Calculated properties

HfCuGe2 [P4/nmm], (112) surface | RPBE | RPBE E_ads(CO2, molecular): -0.22 eV
Ba3 Ge5(111) slab [Cmcm] | RPBE | RPBE E_ads(CO2, molecular): -1.24 eV
MnNb4S8 [P63/mmc], (0001) surface | RPBE | RPBE E_ads(CO2, molecular): -0.24 eV
Cu3TaTe4 [P-43m], (100) surface | RPBE | RPBE E_ads(CO2, molecular): -0.09 eV
CeZn2Al2 [I4/mmm], (112) surface | RPBE | RPBE E_ads(CO2, molecular): -0.47 eV
Ni1 Zn4 Zr1(001) slab [Pmma] | RPBE | RPBE E_ads(CO2, molecular): -1.21 eV
CoTiO3 [R-3], (10-14) surface | RPBE | RPBE E_ads(CO2, molecular): -0.08 eV
YGa6 [P4/nbm], (201) surface | RPBE | RPBE E_ads(CO2, molecular): -0.14 eV